At the r²SCAN with semicore states level, a Zn atom (bonded to 4 O at 1.93 to 2.09 Å) in InGaZnO4 quenched into the amorphous state at 270 K ps⁻¹ (non-defective cell, melt-quench realization 4) (remark: such values missed their lab check; a learned potential made the glass; the sign means little, as η is near 1) shows a nuclear quadrupole coupling constant C_Q of ⁶⁷Zn of -19.9 MHz.

At the RPBE-D3//r²SCAN+rVV10 level, benzene adsorbed on amorphous Si3N4 with 4.3 NH2 and 4.3 NH per nm² (molecularly adsorbed at 0.86 per nm²) (remark: not checked against measurements; one small patch, and a learned potential made the glass; the surface is metastable, as it has a lower form) shows an E_ads (negative for stable adsorption) of -0.56 eV.

According to RPBE on rescaled r²SCAN geometries, a freestanding 1.15 nm thick membrane with (111) surface orientation, made of cubic tantalum (Im-3m) (12 monolayers) (remark: this method missed its lab check on elements' work functions) has a work function of 3.72 eV.

According to r2SCAN meta-GGA, an In atom (bonded to 5 O; 3.82 Å from the defect) at an O vacancy (charge 0; the missing O was bonded to 1 Ga and 2 Zn; nearest metals Ga at 1.5 Å, Zn at 1.6 Å, Zn at 1.7 Å, Zn at 3.2 Å and Ga at 3.3 Å) in non-crystalline In–Ga–Zn oxide with [In]:[Ga]:[Zn] = 1:1:2 (remark: not checked against measurements; a learned potential made the glass; with the core hole its sign may differ) has an In 1s binding energy shift in the initial-state approximation, relative to the In mean in the pristine film of -0.06 eV and an initial-state contribution to the In 1s binding energy shift, referenced to the same atom with no defect present of -0.02 eV.

According to BEEF-vdW on rescaled rev-vdW-DF2 geometries, Pt substituting for one Ru atom at a depth of 0.7 Å in Ru(10-10) (remark: the same calculation in rev-vdW-DF2 missed its lab check on pure metals) has a formation energy of substitutional Pt on the Ru site (referenced to the elemental solids) of -0.38 eV and a segregation energy relative to the equivalent site 4.6 Å below the surface (negative if this site is favored) of -0.36 eV.

At the r²SCAN-D4//ωB97X-D3(BJ) level, gaseous IrH (name: iridium monohydride) (remark: the singlet is spin-contaminated, so the true gap is probably about twice this) shows a relative electronic energy of the singlet (triplet = 0) of 0.23 eV.

At the ωB97M-V//ωB97X-D3(BJ) level, loss of C2H4 from gas-phase Ir(C2H4)(CO)⁺ to form Ir(CO)⁺ (remark: not checked against measurements) shows a dissociation energy D_0 of 2.32 eV.

According to RPBE + Boltzmann transport, trigonal Pt2Al3 (P-3m1) (remark: the same calculation in r2SCAN missed its lab check) has a ρa(373 K), phonon-limited of 7.59 μΩ·cm, an electron-phonon resistivity at 373 K along [001] of 13.5 μΩ·cm and a ρph,avg at 373 K (average over directions) of 8.89 μΩ·cm.

At the HSE06 hybrid DFT level, Hf on Mo's site beside a vacancy of S in free-standing monolayer 2H-MoS2 (remark: a lower bound, as the guest's own compounds aren't counted; not checked against measurements) shows an E_form (neutral, Mo-rich, hcp Hf reservoir) of 0.99 eV and an E_form (neutral, S-rich, hcp Hf reservoir) of -0.47 eV.

At the harmonic transition-state theory on optB88-vdW//rev-vdW-DF2 level, CH2C(O)N(a) → CH2CN(a) + O(a) on the Cu(111) facet (remark: the same calculation in rev-vdW-DF2 missed its lab check on barriers) shows a log10 of the forward rate coefficient in s⁻¹ at 200 °C of 5.1, a log10 of the forward rate coefficient in s⁻¹ at 300 °C of 6.6, a log10 of the forward rate coefficient in s⁻¹ at 400 °C of 7.6 and a log10 of the backward rate constant in site⁻¹ s⁻¹ at 300 °C and unit coverages of 5.3.

At the LAK on r²SCAN geometries level, an O atom (bonded to 3 In and 1 Zn; 3.30 Å from the defect) at interstitial H (charge -1; as a hydroxyl; nearest metals In at 2.5 Å, Zn at 2.6 Å, In at 2.7 Å, In at 2.9 Å and In at 2.9 Å) in amorphous oxide of In and Zn in the atomic ratio 2:1 (remark: such values missed their lab check; a learned potential made the glass; it may ionize in a larger cell; metals trap two of the electrons, and in HSE06 such forms are almost never as stable as charge +1; includes a lasting rearrangement of the glass) shows a ¹⁷O NMR quadrupolar coupling parameter C_Q of 2.20 MHz.

According to ωB97X-D3(BJ), gaseous NbF5(C2H4)⁻ (doublet, anion of: (ethylene)pentafluoroniobium) has a maximum F-Nb-F angle of 172 degrees.

At the r²SCAN+rVV10//rev-vdW-DF2 level, Cl adatom on Al/Ir-terminated IrAl(110) (remark: the same calculation in rev-vdW-DF2 missed its lab check) shows an adsorption energy (negative values indicate binding) of -3.38 eV and a formation energy w.r.t. HCl(g) + H2(g) of -1.11 eV.

According to r²SCAN+rVV10, wurtzite GaN with Be on 16.7% of the cation sites and Zr on 16.7% of the cation sites (stress-free, one quasi-random Ga32Be8Zr8N48 cell) has a mean Born effective charge of Ga, ⊥ c of 2.69 e, an average Born effective charge of Ga along the c axis of 2.80 e, a mean Born effective charge of Be, ⊥ c of 1.87 e, an average Born effective charge of Be along the c axis of 1.93 e, a mean Born effective charge of Zr, ⊥ c of 3.91 e and an average Born effective charge of Zr along the c axis of 4.54 e.

According to rev-vdW-DF2, substitutional In at the Al site 4.1 Å below the Al/Co-terminated CoAl(110) surface (remark: this method missed its lab check on pure metals) has a substitution energy E_sub with InH3 gas minus 3/2 H2 as the In reservoir and solid Al as the Al reservoir of 0.06 eV.

According to harmonic transition-state theory on rev-vdW-DF2, the elementary step Al(C2H5)3F* + * → Al(C2H5)3* + F* on Al3Ta(110) with Al termination (remark: this method missed its lab check on barriers; only an estimate, as no saddle converged) has a log10 of the forward rate coefficient in s⁻¹ at 200 °C of 3.6, a log10 of the forward rate coefficient in s⁻¹ at 300 °C of 5.3, a log10 of the forward rate coefficient in s⁻¹ at 400 °C of 6.5 and a log10 of the backward rate constant in site⁻¹ s⁻¹ at 300 °C and unit coverages of 7.1.